r²SCAN gives vacancy-mediated yttrium diffusion in cubic RuAl [Pm$\bar{3}$m] (on Al's site, paired with a vacancy of Al, rich limits set by the pure elements or spontaneous vacancies, ignoring other compounds) (remark: this method missed its lab check; a structure wasn't relaxed in its final electronic state; an upper bound; the vacancy wasn't relaxed in its final electronic state; diffusion in real samples may be far faster) an activation energy of diffusion with equilibrium vacancies, Ru-rich of 5.45 eV and an activation energy of diffusion with equilibrium vacancies, Al-rich of 6.88 eV.

HSE gives Si on Hf's site next to a vacancy of Hf in HfSiO4 [I41/amd] (charge 0, spin 1, about C1 symmetry, nucleus: O with 1 Si at 1.70 Å and 1 Hf at 2.37 Å, with the most spin) an a$_{iso}$(¹⁷O) of -20.0 MHz, an anisotropic ¹⁷O hyperfine coupling constant b (A∥ = a + 2b) of -65.3 MHz, an oxygen-17 quadrupole coupling constant (QCC) of -14.8 MHz, an electric field gradient asymmetry parameter of 0.36, a Voronoi spin population of the atom of 0.888 electrons and an integrated s spin density inside the atomic PAW sphere of 0.011 electrons.

r²SCAN predicts that interstitial H at the perfect screw dislocation in InP [F-43m] (Burgers vector 1/2⟨110⟩, line along ⟨110⟩, core structure: glide set, reconstructed with a double period, one defect per 16.7 Å of line) (remark: this method missed its lab check in Si) has a dislocation binding energy of the defect with charge +1, positive if attractive of 1.03 eV and a dislocation binding energy of the defect with charge -1, positive if attractive of 1.51 eV.

ωB97M-V//ωB97X-D3(BJ) predicts that gaseous Zr(NMe2)2(OSiH3) (name: bis(dimethylamido)(siloxo)zirconium) (remark: not checked against measurements) has an AIE of 5.58 eV.

RPBE//rev-vdW-DF2 gives the reaction CH2CHCH2* → CH2CCH2* + H* on Ni-terminated δ-Ni2Si(100) (axes b < a < c) precovered with 1.9 Cl per nm² (1.05 nm² cell) (remark: the layer rearranges into a higher form than its reference, and a lower one may exist) a reverse barrier height, E$_{b}$,rev, from products at infinite separation on the surface of 0.23 eV.

RPBE ΔSCF on r2SCAN+rVV10 geometries predicts that an S atom (in C4H9S; bonded to C, and to 2 Si of the surface) of reacted BuSH (split into C4H9S (on Si) and H (on Si)) on bare NiSi(010), in the setting Pnma, whose b is the shortest axis (coverage 0.89 per nm²) (remark: its lab check passed, but had no case like this; the thin slab distorts; the surface is metastable, as it has a lower form; other products may be lower) has a BE(S 2p3/2) relative to the Fermi edge with single-line experimental calibration of 162.74 eV.

r2SCAN + transition-state theory with a kT/h prefactor gives a regular Si-Si bond near the SiO$_{2}$/relaxed Si$_{0.25}$Ge$_{0.75}$(001) interface (0.7 Å into the Si0.25Ge0.75 from interface 2, total charge 0, reaction: Si-Si + H2O → Si-OH + H-Si) (remark: one path at one site in one model; the bonds that change differ from those named; not checked against measurements) a log10 of the ZPE-corrected reverse rate constant in s⁻¹ at 125 °C of -5.8 and a log10 of the ZPE-corrected reverse rate constant in s⁻¹ at 400 °C of 2.1.

r²SCAN gives Al-site Cd at the 30° P-core Shockley partial in cubic AlP [F$\bar{4}$3m] (Burgers vector 1/6⟨112⟩, line along ⟨110⟩, glide plane (111), core structure: glide set, with its core atoms paired along the line, one defect per 15.5 Å of line) (remark: this method missed its lab check in Si; the clean dislocation would itself be charged; includes the potential of a charged line, which depends on the cell) a dislocation binding energy of the defect with charge -1, positive if attractive of 0.63 eV.

RPBE//rev-vdW-DF2 gives C2H2 adsorbed on Ir(100) (remark: the same calculation in rev-vdW-DF2 missed its lab check on binding energies) a harmonic Gibbs free energy of adsorption at 10 Pa and 200 °C of -1.69 eV, a harmonic Gibbs free energy of adsorption at 10 Pa and 300 °C of -1.43 eV and a harmonic Gibbs free energy of adsorption at 10 Pa and 400 °C of -1.17 eV.

r2SCAN+rVV10 predicts that the reaction O-AlMeCl* + O3 → O-AlCl(OOOMe)* (oxidant's insertion; following O-H* + AlMe2Cl → O-AlMeCl* + CH4; the grafted Al is bonded to one O and two OH of the surface) on hydroxylated α-Al$_{2}$O$_{3}$ substrate, (0001) face, bridging OH site density 15.3 nm⁻² (1.37 nm² cell) (remark: the saddle covers only a later part of the step) has a zero-point energy correction to the transition-state energy relative to the separated reactants of -0.01 eV.

PBEsol on r2SCAN geometries gives substitutional gallium on an titanium site in a-Ti$_{42}$Si$_{8}$N$_{50}$ (mean over sites) (remark: not checked against measurements; a learned potential made the glass) a substitutional energy with respect to bulk gallium and bulk titanium of 2.89 eV.

r²SCAN predicts that a defect pair of the silicon vacancy and the hydrogen interstitial in 4H-SiC (on the hexagonal site of Si, net spin 1 μB at charge 0 and 2 μB at charge -1) (remark: may be a broken-symmetry spin state; the spin is unsure; such energies were too low in their lab check) has a vertical luminescence energy for conduction-band electron capture, initial defect charge 0 of 1.31 eV, a vertical excitation energy from the defect level to the CBM, initial charge state -1 of 1.81 eV, a vertical luminescence energy for valence-band hole capture, initial defect charge -1 of 0.80 eV and a vertical valence-band-to-defect transition energy, initial charge 0 of 1.30 eV.

r²SCAN gives missing O atom near the interface of a HfO$_{2}$ film on GaAs(110) (2.0 Å into the amorphous HfO2 from interface 1, the upper (110) face of GaAs against HfO2, at a site bonded to 3 Hf) (remark: one site in one model; the same calculation in HSE06 missed its lab check) a Hubbard U of the defect level, U_eff, with q = 0 as the middle charge state of 0.88 eV and a Hubbard U of the defect level, U_eff, with q = -1 as the middle charge state of -0.59 eV.

LAK on r2SCAN geometries predicts that an In atom (neighbours O at 2.18, 2.19, 2.22, 2.23 and 2.37 Å; H at 1.76 Å; nearest metal Ga at 3.11 Å; 1.76 Å from the defect) at interstitial H (charge -1; as H on metal; nearest metals In at 1.8 Å, Ga at 2.9 Å, Ga at 3.0 Å, Ga at 3.2 Å and Ga at 3.3 Å) in amorphous In-Ga-O with In:Ga = 1:1 (remark: such values missed their lab check, which had only other elements; a learned potential made the glass; usually not the lowest form at this charge) has a C_Q(¹¹⁵In) of -328 MHz and a quadrupolar asymmetry parameter η$_{Q}$ of 0.46.

r²SCAN predicts that H$_{i}$ diffusion in cubic CoSi$_{2}$ [Fm$\bar{3}$m] (at the highest saddle for diffusion in three dimensions, H next to 2 Co and 2 Si) has an energy ħω of the lower of the two H modes transverse to the diffusion path (frozen lattice) of 116 meV and a higher H vibrational frequency ħω normal to the jump path in a rigid host lattice of 227 meV.

HSE predicts that interstitial O next to interstitial O in β-Si3N4 [P63/m] (net spin 0 μB at charge 0 and 1 μB at charge -1, in a metastable form at charge -1) (remark: a lower electronic state was found; such energies were too low in their lab check) has a vertical luminescence energy for conduction-band electron capture, initial defect charge 0 of 2.26 eV, a vertical excitation energy from the defect level to the CBM, initial charge state -1 of 4.99 eV, a vertical luminescence energy for valence-band hole capture, initial defect charge -1 of 0.78 eV and a vertical valence-band-to-defect transition energy, initial charge 0 of 3.50 eV.

LAK with a full core hole on r2SCAN geometries predicts that a random O atom in amorphous Ga-Zn-O with Ga:Zn = 1:1 (defect-free) (remark: such values missed their lab check; a learned potential made the glass) has a mean O K-edge absorption onset over 64 sites (cross-section threshold 0.25 Mb, 1 eV broadening, calibrated to the measured ZnO peak) of 532.39 eV, an O K-edge XANES onset energy (minimum across 64 sites, 0.25 Mb cross-section criterion, 1 eV broadening, energy scale aligned with the measured ZnO peak) of 531.54 eV, an O K-edge XANES onset energy (maximum across 64 sites, 0.25 Mb cross-section criterion, 1 eV broadening, energy scale aligned with the measured ZnO peak) of 533.16 eV, a 1σ dispersion in the onset position of the oxygen K absorption edge over 64 sites of 0.35 eV, a mean O K-edge onset energy of the 27 sites coordinated by 2 Ga and 1 Zn (at a cross section of 0.25 Mb, 1 eV broadening, aligned to the experimental ZnO peak) of 532.48 eV and a mean O K-edge onset energy of the 5 sites coordinated by 2 Ga and 2 Zn (at a cross section of 0.25 Mb, 1 eV broadening, aligned to the experimental ZnO peak) of 532.56 eV.

DD-r2SCAN + one-dimensional multiphonon theory with HSE06 coupling predicts that mercury replacing germanium in rutile GeO$_{2}$ [P4$_{2}$/mnm] (net spin 1 μB at charge -1 and 0 μB at charge -2) (remark: other routes probably dominate; such values missed their lab check badly, and real capture can be far faster) has a σ$_{n}$ (direct multiphonon, 300 K, q = -1) of 1.6e-22 cm².

r2SCAN with half a core hole predicts that an O atom (neighbours Ga at 1.83 Å (which has 4 O), Zn at 1.89 Å (4 O), Ga at 1.92 Å (5 O)) in amorphous InGaZnO4 (cooled at 270 K/ps) (defect-free, quenched sample 8, 1 eV broadening, energy scale calibrated to ZnO's measured peak) (remark: not checked against measurements; a learned potential made the glass) has an O K-edge XAS peak cross-section (1st of 4 peaks) of 1.07 Mb, an O K-edge absorption cross section at the 2nd of 4 peaks of 0.94 Mb, a σ$_{peak}$ (O K-edge XAS, peak 3 of 4) of 0.91 Mb and a photoabsorption cross-section σ at O K-edge peak 4 of 4 of 0.56 Mb.

DD-PBE0 on HSE06 geometries gives Ga on In's site next to Mo on In's site in bixbyite In2O3 [Ia-3] (charge +2, spin 1/2, on the In site with 6 O at a mean 2.19 Å and the In site with 6 O at a mean 2.19 Å, about C1 symmetry, nucleus: In with 6 O at 2.15 to 2.35 Å, 3.36 Å from the atom with the most spin) a quadrupolar coupling constant C$_{Q}$ of ¹¹⁵In of 207 MHz and a Voronoi spin population of the atom of 0.003 electrons.

r2SCAN with a full core hole gives an O atom (neighbours Ga at 1.85 Å (which has 4 O), Ga at 1.99 Å (6 O), In at 2.07 Å (6 O)) in a-InGaZnO (In:Ga:Zn = 2:2:1) (defect-free, quenched sample 7, rearranged to a lower form, 1 eV broadening, energy scale calibrated to ZnO's measured peak) (remark: such values missed their lab check; a learned potential made the glass) a X-ray absorption onset E$_{onset}$ at the O K edge (0.25 Mb criterion) of 531.87 eV, a centre of gravity of the oxygen K-edge X-ray absorption spectrum over 528–548 eV of 538.67 eV, a position of the 1st of 4 absorption peaks at the O K edge of 534.3 eV, an O K-edge absorption peak energy (2nd of 4 peaks) of 538.0 eV, a position of the 3rd of 4 oxygen K-edge X-ray absorption peaks of 541.7 eV and an O K-edge XANES peak energy (peak 4 of 4) of 545.7 eV.

RPBE//rev-vdW-DF2 predicts that the dissociation of adsorbed CH$_{3}$CH$_{2}$OH into adsorbed CH$_{3}$CH$_{2}$O and H on CH$_{2}$CHCH$_{2}$-precovered Rh(111) (3.0 CH$_{2}$CHCH$_{2}$ per nm²) (1.01 nm² cell) (remark: not checked against measurements) has a reaction energy at infinite separation of the adsorbed species of 0.30 eV.

r2SCAN+rVV10//rev-vdW-DF2 predicts that the dissociation of adsorbed HCHO into adsorbed HCO and H on CO-precovered Ru(0001) (9.8 CO per nm²) (1.02 nm² cell) (remark: the same calculation in rev-vdW-DF2 missed its lab check on clean surfaces' barriers) has a barrier height from the adsorbed reactant to the transition state of 0.33 eV, a reverse barrier height, E$_{b}$,rev, from products at infinite separation on the surface of 0.73 eV and a TS energy shift, covered minus clean surface, gas-referenced of 0.55 eV.

r²SCAN gives a freestanding nanowire (growth direction [10$\bar{1}$0], diameter 0.74 nm) of trigonal Ni$_{2}$Al$_{3}$ [P$\bar{3}$m1] (22 atoms per repeat, as Al14Ni8) (remark: partly reconstructed from the ideal cut; a lower structure may have been missed) an average relaxation-induced bond strain with respect to the ideal as-cut geometry of 7.3 % and a greatest width of the nanowire between atomic centres of 6.2 Å.